Computed values

When Br6 Pb1 Sn2 (space group #12) is calculated with r²SCAN+rVV10, the V/N is 31.7 Å^3/atom.